According to PBEsol, Hf2Zr2TiCrN6 (C2) (remark: not the ground state) has a mean atomic volume of 10.8 A^3/atom.
At the r2SCAN+D3(BJ)-ATM level, Mg₃CdSe₄ (P4̄m2) shows a mean atomic volume of 26.6 A^3/atom.
According to HSE06+D3(BJ), Hf₃TaS₆Se₂ (C2/m) has a mean atomic volume of 20.8 A^3/atom.
At the r2SCAN level, SrCuP (P63/mmc) shows a mean atomic volume of 20.7 A^3/atom.
At the LDA level, RbGaTe2 (I4/mcm) shows a mean atomic volume of 31.2 A^3/atom.
According to r2SCAN, K₂TiRuO₆ (Amm2) has a mean atomic volume of 14.3 A^3/atom.
At the PBEsol level, ScGe₂TaO₈ (I4̄) shows a mean atomic volume of 9.9 A^3/atom.
At the PET-OMAD-S (machine-learned potential) level, In3Ga2As4Sb (R3m) (at 3 GPa) shows a mean atomic volume of 25.8 A^3/atom.
According to PBEsol, InGa₂P₂Sb (Imm2) (-2.25% uniaxial strain along [010]) has a mean atomic volume of 24.1 A^3/atom.
According to r2SCAN+D4, Te2Se (R3m) has a mean atomic volume of 31.1 A^3/atom.
At the PBEsol level, NaSbSe₂ (R3̄m) (+0.75% biaxial strain in the (11-20) plane) shows a mean atomic volume of 25.6 A^3/atom.
According to Stillinger-Weber (force field), CdZn3SeTe3 (Amm2) (-0.5% biaxial strain in the (010) plane) has a mean atomic volume of 28.1 A^3/atom.